Calculated properties

- SrZn<sub>2</sub>Sb<sub>2</sub> (#164), at 4 GPa: GGA-PBE density of states within about 0.2 eV of the Fermi level 0.042 states/eV per atom